First-principles data

Compound & System & Theory & Remark & Result \\
\hline
W(110) with a terrace F coverage of 0.9 nm⁻² & etch step *WF3 + *F → WF4(g) (the W is an adatom, and takes F from the terrace), periodic surface cell, 1.13 nm² in area & rev-vdW-DF2//r²SCAN+rVV10 & not checked against measurements; a structure isn't fully relaxed & overall barrier (largest rise from any state to a later one, desorption included) 4.59 eV \\
AlMe3 adsorbed on α-cristobalite SiO2(101) with 4.9 Si-CH3 per nm² & coverage 0.61 × 10¹⁴ cm⁻², molecular state & rev-vdW-DF2//r²SCAN+rVV10 & not checked against measurements & adsorption energy (against half a free Al2Me6 molecule) 0.08 eV \\